DFT results

| formula | symmetry | theory | magnetization M [μB per atom] |
|---|---|---|---|
| Cs6PbF8 | R-3, no. 148 | PBE0 | 0.00 |
| Ti3ZnN | P4/mbm, no. 127 | DFT-r2SCAN | 0.00 |
| Ba3WN4 | Pbca, no. 61 | DFT-r2SCAN | 0.00 |
| InSiSe3 | P-31m | vdW-DF-cx | 0.00 |